Computed values

With r²SCAN, we obtain for a neutral Al vacancy (next to 5 Al, 4 Cu and 2 Ir) in Ir2Cu3Al5 [C2/m] (30-atom cell) a N(E) within ~0.4 eV of EF of 0.326 states/eV per atom. Calculations on a two-dimensional structure of Cl2MnO2Sn2 [No. 12] (N = 2 layers) with SCAN+rVV10 (remark: not the ground state) yield a maximum site-projected spin moment of 4.493 μB. With rev-vdW-DF2, we obtain for AlIn2Se3 [No. 1] a me* of 0.11 m0. Calculations on a two-dimensional structure of FMnS5 [No. 1] (N = 2 layers) with LDA (remark: doubtful) yield a vacuum work function of 5.49 eV.